| Compound | Space group | Case | observed | Theory | Result |
|---|---|---|---|---|---|
| rhombohedral lanthanum ferrite | R-3c | - | LaFeO3 (Pnma): ordered moment 4.6 μB (for Fe) | r2SCAN+SOC | N(E) within ~0.2 eV of E_F 0.197 states/eV per atom; max. atomic spin moment m_s 4.111 μ_B; maximum absolute m_orb over all atomic sites 0.017 μ_B |
| RuIrAu₂ | I-4m2 | - | - | DFT (LDA) | calculated bandgap energy 0.0 eV |
| K₂SbO₃F | I4mm | - | - | HSE06+BSE | E_b (lowest direct exciton) 0.914 eV; first bright exciton energy E_X 2.495 eV |
| Cs₂Na₃LiF₆ | C2 | - | - | DFT-PBEsol | transverse sound velocity v_t of the polycrystalline aggregate 2.002 km/s; Debye temperature Θ_D from the average sound velocity 262.8 K |
| Zr4InGeN2 | P-6m2 | - | - | PET-OMat-S (machine-learned potential) | lowest zone-center optical phonon frequency (negative if imaginary) 70.80 cm-1 |
| BaCaBeSb2 | Cmc21 | - | - | DFT-r2SCAN | E_f -0.9 eV atom⁻¹ |
| MgCdZn₂S₄ | P-42m | -2% biaxial strain in the (001) plane | - | DFT-HSE06 | lowest zone-center optical phonon frequency (negative if imaginary) 71.26 cm-1 |
| In3AlPAs3 | R3m | +1.5% uniaxial strain along [1-100] | - | DFT-r2SCAN | lowest zone-center optical phonon frequency (negative if imaginary) 38.60 cm-1 |